Computed values

SrHgPBr (space group Pmm2, #25), +2% [010] uniaxial strain / PBE+D3(BJ) (remark: doubtful) / average high-frequency dielectric constant: 7.616 / long-wavelength refractive index n∞ averaged over polarisation directions: 2.760
LiRuN (space group P63mc, #186) / DFT (PBEsol) (remark: doubtful) / average high-frequency dielectric constant: 21.02 / long-wavelength refractive index n∞ averaged over polarisation directions: 4.585